First-principles data

In2TeSe in P-6m2 by r2SCAN+D3(BJ) -> average electron effective mass 0.10 m₀